## surface-hydroxylated bixbyite-structured Y2O3(111) bearing 3.1 bridge-bonded OH per nm², Mo atom (in ClMoO2; bonded to 2 O and Cl, and to 2 O of the surface) of reacted MoO2Cl2 (split into ClMoO2 (on O and Y) and Cl (on Y)), coverage 0.52 per nm²
r2SCAN+rVV10 results
remark: other products may be lower
d_min(Mo–O): 1.69 Å
distance from Mo to its farthest bonded O neighbor: 1.75 Å
Mo–Cl bond length: 2.44 Å
min. Mo-O bond length (to surface): 1.94 Å
max. Mo-O bond length (adsorbate-substrate): 2.04 Å
z − z(top heavy atom of the adsorbate-free surface): 0.7 Å